Simulation summary

| formula | space group | theory | mean Bader charge on lanthanum atoms [e] | mean Bader charge on platinum atoms [e] | mean Bader charge on zinc atoms [e] |
|---|---|---|---|---|---|
| Zn2PtLa | Cmcm | DFT (r2SCAN) | 1.48 | -1.42 | -0.03 |